Calculated properties

| compound | space group | case | method | remark | ω_max(Γ) [cm⁻¹] |
|---|---|---|---|---|---|
| Pd4NiCuSn2 | Pmmm, orthorhombic | +4.5% shear strain between [010] and [001] | r2SCAN | without LO-TO splitting | 222 |
| Hf3Pt | Pm-3n, cubic | - | SOGGA | without LO-TO splitting | 210 |
| ordered Sr0.5Ca0.5Te2 | P4/nbm, tetragonal | - | PBEsol | without LO-TO splitting | 184 |
| ZnAl4Sb4Te | R3m, rhombohedral | - | PET-OMAD-S (machine-learned potential) | without LO-TO splitting | 329 |
| ordered Al0.5Ga0.5 | R-3m, rhombohedral | -1% biaxial strain in the (0001) plane | MACE-MPA-0 (machine-learned potential) | without LO-TO splitting | 216 |
| In6PAs5 | C222, orthorhombic | - | PET-MAD-S 1.6 (machine-learned potential) | without LO-TO splitting | 298 |
| BaYSe2Cl | P4/mmm, tetragonal | - | LDA | without LO-TO splitting | 369 |
| Te2O2SeS | Pm, monoclinic | - | rev-vdW-DF2 | doubtful: it relaxed to a cell whose proportions differ from the given one's by over 8%; without LO-TO splitting | 570 |